r2SCAN meta-GGA gives Ra2TeF2(100) surface (I4/mmm, tetragonal) (thickness t = 4.4 Å) a VBM depth below vacuum of 3.44 eV.
MACE-MPA-0 (machine-learned potential) predicts that the (110) surface of MgFe4Rh5 (P4/mmm) (6.3 Å film) has a surface energy of 1.73 J m⁻².